First-principles data

formula & space group & case & method & remark & ΔHf [eV/atom] \\
\hline
ordered CsBr0.5Cl0.5 & Fm-3m & - & r2SCAN meta-GGA & - & -2.17 \\
In3ScTe4 & I-42m & - & MACE-MPA-0 (machine-learned potential) & - & -0.52 \\
Br4Ca4Si & P-43m & - & DFT (PBE) & - & -1.32 \\
ordered PdGe0.5Si0.5 & Pmc21 & - & DFT (PBEsol) & doubtful: it includes the strain energy of another functional's geometry & -0.51 \\
BiSbTe3 & P2/m & sheet, 1 layer & PET-MAD-S 1.6+D3(BJ) (machine-learned potential) & - & -0.15 \\
ordered In0.25Ga0.75Sb & P-43m & - & rev-vdW-DF2 & - & -0.10 \\
LuO3Sb & R-3 & - & MACE-MPA-0+D3(BJ) (machine-learned potential) & - & -2.67 \\
HfZr2SnSe8 & C2/m & sheet, 1 layer & PBE+D3(BJ) & - & -0.97 \\